Calculations on substitutional As on Si sites at the (011) twin boundary of C54-TiSi₂ (most stable site, one solute atom per 1.13 nm², with a the shortest axis and c the longest) with r2SCAN yield a shortest As-Ti distance from the solute of 2.55 Å, a shortest As-Si distance from the solute of 2.56 Å, a Bader charge of the As solute of -0.98 e and a Voronoi volume of the As solute of 14.9 Å³.